compound	case	theory	remark	result
a Si dangling bond (backed by three O) near the interface of SiO2 on Si(001)	3.1 Å into the amorphous SiO2 from interface 1, total charge +1, reaction: Si-H + H on an anion → bare Si + H2	HSE06	one path at one site in one model; the H2 is bound to the site; this method missed its lab check	energy of the initial state relative to the neutral dangling bond alone, H2 in the gas and a hole at the valence edge of Si -1.33 eV; energy of the transition state relative to the neutral dangling bond alone, H2 in the gas and a hole at the valence edge of Si -0.19 eV; energy of the final state relative to the neutral dangling bond alone, H2 in the gas and a hole at the valence edge of Si -0.41 eV
Si4O5N2 on (001)-oriented Si	Si dangling bond (backed by three Si, a centre of the Pb family) near the interface, 0.9 Å into the Si from interface 1, total charge +1, reaction: among the atoms of Si-H + H in a bond of the channel, a step that breaks Si-H and Si-H and forms Si-Si and H-H	HSE06	one path at one site in one model; the H2 is bound to the site; this method missed its lab check	energy of the initial state relative to the neutral dangling bond alone, H2 in the gas and a hole at the valence edge of Si -0.61 eV